Calculated properties

Calculations on the aqueous scission of the silicon–oxygen bond in Si(OSiH3)2F-OSiH3 (a molecular model for SiO2) by H3PO4 in the presence of H3O⁺ (associative mechanism, 3 additional explicit waters, preformed etchant complex at 1 mol/L) with ωB97M-V/C-PCM//B3LYP-D4 (remark: this method missed its lab check) yield a ΔGRC relative to isolated reactants (T = 25 °C) of 25.4 kJ/mol, an activation free energy from the separated reactants to the first transition state (Si–O bond formation) at 25 °C of 64.6 kJ/mol, a Gibbs free energy at 25 °C of adduct intermediate Int1 referenced to the infinitely separated reactants of 62.7 kJ/mol, a Gibbs energy ΔG of the 2nd intermediate (addition complex) relative to the infinitely separated reactants at 25 °C of 67.2 kJ/mol, a free energy of the third transition state (Si-O bond breaking) with respect to the isolated reactants at 25 °C of 67.9 kJ/mol and a free energy of the product complex with respect to the isolated reactants at 25 °C of 48.0 kJ/mol.

With r2SCAN-D4/SMD//B3LYP-D4, we obtain for the aqueous cleavage of the Zr-N bond of Zr(OH)3-NH2 (a cluster model of the oxidised surface of a nitride of Zr) by H3PO4 (3 further explicit waters, etchant at 1 mol/L, a path on which the metal first binds the new group) (remark: this method missed its lab check; includes the metal's uptake of water; the metal may hold too few waters) a ΔGRC relative to isolated reactants (T = 25 °C) of -118.7 kJ/mol, an activation free energy from the separated reactants to the first transition state (Zr–O bond formation) at 25 °C of -86.9 kJ/mol, a free-energy difference at 25 °C (first intermediate, with the bond intact and a non-water entering group attached to the metal, minus separated reactants) of -155.1 kJ/mol, a free energy of the second transition state (formation of the Zr–O bond) relative to the isolated reactants at 25 °C of -115.4 kJ/mol, a free energy of intermediate 2, with the bond unbroken and a new non-aqua ligand on the metal centre, relative to the isolated reactants at 25 °C of -156.9 kJ/mol and a ΔG(TS3, Zr–N cleavage + H transfer) vs. separated reactants at 25 °C of -113.5 kJ/mol.

Calculations on Si-O bond breaking by H3PO4 in the water-solvated Si(CH3)(OH)2-OSiH3 cluster model of a low-permittivity organosilicate (microsolvated by 3 extra waters, 1 mol/L etchant, associative route) with DLPNO-CCSD(T)/CBS//B3LYP-D4 plus ωB97M-V/SMD solvation (remark: this method missed its lab check) yield a ΔGRC relative to isolated reactants (T = 25 °C) of 29.6 kJ/mol, an activation free energy from the separated reactants to the first transition state (Si–O bond formation) at 25 °C of 84.5 kJ/mol, a Gibbs energy of the addition intermediate at 25 °C measured from the isolated reactants of 79.9 kJ/mol, a ΔG_TS2 (Si-O breaking + H transfer, T = 25 °C, relative to the free reactants) of 96.3 kJ/mol and a free energy of the product complex with respect to the isolated reactants at 25 °C of 29.8 kJ/mol.

With PBE0-D3(BJ)/SMD//B3LYP-D4, we obtain for the aqueous cleavage of the Si-Si bond of Si(SiH3)(PH2)(OH)-SiH3 (a cluster model of silicon with phosphorus) by HF (microsolvated by 3 extra waters, 1 mol/L etchant, associative route) (remark: this method missed its lab check) a ΔGRC relative to isolated reactants (T = 25 °C) of 18.4 kJ/mol, a ΔG(separated reactants → TS1) for Si-F formation with 2 H transfers at 25 °C of 60.5 kJ/mol, a Gibbs energy of the addition intermediate at 25 °C measured from the isolated reactants of 48.9 kJ/mol, a ΔG(25 °C) for separated reactants → TS2 (2 H transfers accompanying Si–Si cleavage) of 94.2 kJ/mol and a free energy of the product complex with respect to the isolated reactants at 25 °C of -69.6 kJ/mol.

With LC-ωPBE-D3(BJ)/SMD//B3LYP-D4, we obtain for the aqueous reaction Si(OSiH3)(OH)2-CH3 + H2O (Si–C cleavage, low-k organosilicate cluster model) (in neat water with 3 additional explicit waters, associative route) (remark: this method missed its lab check) a ΔGRC relative to isolated reactants (T = 25 °C) of 13.6 kJ/mol, a Gibbs free energy at 25 °C of adduct intermediate Int1 referenced to the infinitely separated reactants of 106.1 kJ/mol, a Gibbs free energy of TS2 (2 H transfers) relative to the separated reactants at 25 °C of 108.9 kJ/mol, a Gibbs energy ΔG of the 2nd intermediate (addition complex) relative to the infinitely separated reactants at 25 °C of 61.7 kJ/mol, a Gibbs energy of the third transition state relative to the separated reactants (Si-C breaks and 2 H transfers, 25 °C) of 202.6 kJ/mol and a free energy of the product complex with respect to the isolated reactants at 25 °C of -72.1 kJ/mol.

Calculations on Ga–As oxidation by H2O2(aq) in GaAs modeled as the Ga(OH)2(H2O)-AsH2 cluster (multistep oxidation in 1 M etchant with 2 extra explicit solvent waters) with ωB97M-V/SMD//B3LYP-D4 (remark: this method missed its lab check; includes the metal's uptake of water; the metal may hold too few waters) yield a ΔGRC relative to isolated reactants (T = 25 °C) of 0.8 kJ/mol, a Gibbs energy of the intermediate relative to the separated reactants (with the bond whole and no new group other than water on the metal after the oxidant has split, 25 °C) of -278.0 kJ/mol, a Gibbs energy of the second transition state relative to the separated reactants (Ga-O forms and Ga-As breaks, 25 °C) of -265.5 kJ/mol and a free energy of the product complex with respect to the isolated reactants at 25 °C of -315.7 kJ/mol.

Calculations on In–O bond cleavage in In(OH)2(H2O)-OIn(OH)2(H2O) (In2O3 cluster model) by two HF molecules in aqueous solution (1 M pre-complexed etchant, +3 explicit H2O, new metal-ligand bond forms first) with LC-ωPBE-D3(BJ)/SMD//B3LYP-D4 (remark: this method missed its lab check; includes the metal's uptake of water; the metal may hold too few waters; forms with a further bridge, which can be much lower, were left out) yield a ΔGRC relative to isolated reactants (T = 25 °C) of -77.3 kJ/mol, a first transition-state free energy with respect to infinitely separated reactants (indium–fluorine bond formation and hydrogen transfer, 25 °C) of -57.3 kJ/mol, a Gibbs free energy of the intermediate (bond intact, new non-water ligand on the metal) relative to the separated reactants at 25 °C of -104.6 kJ/mol, a ΔG‡(TS2) with respect to the separated reactants for In–O bond scission at 25 °C of -66.7 kJ/mol and a free energy of the product complex with respect to the isolated reactants at 25 °C of -84.3 kJ/mol.

With ωB97M-V/C-PCM//B3LYP-D4, we obtain for Si-Si bond cleavage in Si(OH)3-SiH3 (a cluster model of silicon) by NH3 in aqueous solution (microsolvated by 3 extra waters, 1 mol/L etchant, associative route) (remark: this method missed its lab check) a ΔGRC relative to isolated reactants (T = 25 °C) of 7.6 kJ/mol, an activation free energy from the separated reactants to the first transition state (Si–N bond formation) at 25 °C of 50.3 kJ/mol, a Gibbs free energy at 25 °C of adduct intermediate Int1 referenced to the infinitely separated reactants of 47.1 kJ/mol, a Gibbs free energy ΔG at 25 °C of the second transition state, in which the Si–Si bond breaks, referenced to infinitely separated reactants of 96.7 kJ/mol, a relative free energy of the bond-cleaved second intermediate bearing a new group on its center (25 °C, sum of isolated reactants set to zero) of 79.5 kJ/mol and a ΔG‡ for H transfer via TS3 measured from the separated reactants at 25 °C of 83.7 kJ/mol.

With PBE0-D3(BJ)/SMD//B3LYP-D4, we obtain for H3PO4-promoted hydrolytic cleavage of the Si–O bond of Si(NHSiH3)(OSiH3)(OH)-OSiH3 (a cluster representing silicon oxynitride) in water (microsolvated by 3 extra waters, 1 mol/L etchant, associative route) (remark: this method missed its lab check) a ΔGRC relative to isolated reactants (T = 25 °C) of 26.3 kJ/mol, an activation free energy from the separated reactants to the first transition state (Si–O bond formation) at 25 °C of 62.7 kJ/mol, a Gibbs free energy at 25 °C of adduct intermediate Int1 referenced to the infinitely separated reactants of 50.2 kJ/mol, a Gibbs free energy of TS2 (2 H transfers) relative to the separated reactants at 25 °C of 47.3 kJ/mol, a Gibbs energy ΔG of the 2nd intermediate (addition complex) relative to the infinitely separated reactants at 25 °C of 32.8 kJ/mol and a G(TS3, 2 H transfers) − ΣG(isolated reactants) at 25 °C of 74.8 kJ/mol.

With DLPNO-CCSD(T)/CBS//B3LYP-D4 plus ωB97M-V/SMD solvation, we obtain for the Si(NHSiH3)3-NH2 + H2O reaction in aqueous solution (Si–N cleavage, silicon nitride cluster model) (in neat water with 3 additional explicit waters, associative route) (remark: this method missed its lab check) a ΔGRC relative to isolated reactants (T = 25 °C) of 20.3 kJ/mol, an activation free energy from the separated reactants to the first transition state (Si–O bond formation) at 25 °C of 97.3 kJ/mol, a Gibbs energy of the addition intermediate at 25 °C measured from the isolated reactants of 6.7 kJ/mol and a free energy of the product complex with respect to the isolated reactants at 25 °C of -28.9 kJ/mol.

With r2SCAN-D4/SMD//B3LYP-D4, we obtain for the aqueous Ge–H oxidation reaction between CH3C(O)OOH and the GeH(GeH3)2-H cluster model of Ge (oxidation in a single elementary step, 1 molar etchant, 3 more waters included explicitly) (remark: this method missed its lab check) a ΔGRC relative to isolated reactants (T = 25 °C) of 20.9 kJ/mol, a Gibbs free energy of activation relative to the separated reactants at 25 °C (Ge–O and H–O forming, Ge–H and O–O breaking, 2 H transferred) of 64.0 kJ/mol and a free energy of the product complex with respect to the isolated reactants at 25 °C of -333.9 kJ/mol.

Calculations on the wet-etch step in which aqueous HF2⁻ breaks the Ge-O bond of the GeO2 cluster model GeCl(OH)2-OGeH3 (microsolvated by 3 extra waters, 1 mol/L etchant, associative route) with PBE0-D3(BJ)/SMD//B3LYP-D4 (remark: this method missed its lab check) yield a ΔGRC relative to isolated reactants (T = 25 °C) of 6.6 kJ/mol, an activation free energy from the separated reactants to the first transition state (Ge–F bond formation) at 25 °C of 29.9 kJ/mol, a Gibbs free energy at 25 °C of adduct intermediate Int1 referenced to the infinitely separated reactants of 0.8 kJ/mol, a Gibbs free energy of the second transition state (H transfer) relative to the separated reactants at 25 °C of 24.6 kJ/mol, a Gibbs energy ΔG of the 2nd intermediate (addition complex) relative to the infinitely separated reactants at 25 °C of 21.9 kJ/mol and a free energy of the third transition state (Ge-O bond breaking) with respect to the isolated reactants at 25 °C of 31.4 kJ/mol.